First-principles data

intermetallic Zr5Fe2Pd (I4/mcm) / r2SCAN / field gradient Vzz (Fe) 3.80 ×10²¹ V/m² / field gradient's asymmetry (Fe) 0.67 / field gradient Vzz (Pd) 12.2 ×10²¹ V/m² / field gradient's asymmetry (Pd) 0.00 / quadrupole coupling size (Pd) 195 MHz / highest NQR line (Pd) 58.5 MHz
AgBr2 (silver bromide) (C2/m) / r²SCAN+rVV10 / interband ε2 (3 eV) 0.93 / interband ε2 (5 eV) 0.80
Cd3PCl3 (Pnma) / r²SCAN+rVV10 / mean electron mass 0.26 electron masses
Hf3TiRu4 (Pmmm) / r2SCAN / mean Bader basin volume (Hf) 12.6 Å³ / mean Bader basin volume (Ti) 9.7 Å³ / mean Bader basin volume (Ru) 20.7 Å³
AgIn3Bi (P21/m) / r²SCAN+rVV10 / absorption of a small sphere in water (400 to 700 nm) 7.3 μm²/μm³ / absorption of a small sphere in water (700 to 1350 nm) 2.1 μm²/μm³
Cu2FeGeTe4 (I-42m) / r²SCAN+rVV10 / energy above hull 39 meV/atom / cohesive energy 3.49 eV/atom / density 5.99 g/cm³ / formation energy with spin-orbit coupling -0.072 eV/atom
intermetallic Sc2Pd3Ag3 (P6_3/mmc) / r2SCAN / volume 16.7 Å³ per atom
K6TeBr4 (Cmcm) / r²SCAN+rVV10 / mean Bader basin volume (K) 23.3 Å³ / mean Bader basin volume (Te) 70.2 Å³ / mean Bader basin volume (Br) 48.6 Å³